When N8Si3Zr3 (R3) is calculated with HSE06@PBE, the computed band-gap energy is 3.79 eV.

We ran DFT-PBEsol on cubic cobalt hexafluorozirconate and found that its computed band-gap energy is 0.00 eV.

We ran HSE06@PBE on K2O6SbTa (Fm-3m) and found that its computed band-gap energy is 4.11 eV.

When Cl4MgSr (R-3m) is calculated with DFT (LDA), the computed band-gap energy is 3.46 eV.